Simulation summary

We ran r²SCAN+rVV10 on In4SnSe8 (I-4, no. 82) and found that its ΔE_f is -0.59 eV/atom.
When Nd5AsS4 (I4/mmm, no. 139) is calculated with r²SCAN, the ΔE_f is -2.21 eV/atom.